Simulation summary

amorphous InGaZnO4, reaction In-O + H2O → In-OH + H-O of one molecule with one In-O bond, at one 2.12 Å bond picked for a low transition state, with the attacked In bonded to 6 O, and the leaving O to 1 Zn and 2 In at angles of 116° and 138° to the bond, with the molecule beside it, before it reacts | r²SCAN+rVV10 (remark: a learned potential made the glass; other bonds change too) | Bader atomic charge Q of the attacked indium centre 1.94 e | Bader charge q(O) of the leaving atom -1.27 e | AIM charge on the oxygen atom from the reactant molecule -1.33 e | Bader charge on the transferred H atom 0.65 e